Calculated properties

crystal  space group  system  theory  remark  DOS near EF (about ±0.2 eV) [states/eV per atom]
LaPtRhGe2  P4/nmm  (100) surface, 4.3 Å film  BEEF-vdW  doubtful  0.766